DFT results

Dy₃Re₂B₁₀ (No. 10) / GGA-PBE / ΔHf: -0.53 eV/atom